Calculated properties

compound; symmetry; system; theory; result
nickel aluminum silicide (Ni8Al2Si); P4/mmm; (201) surface plane; DFT-r2SCAN; surface energy 2.40 J/m2
Ba4Al5SiAsO12; I-4; -; DFT-r2SCAN; "shear elastic modulus 42 GPa; E 109 GPa"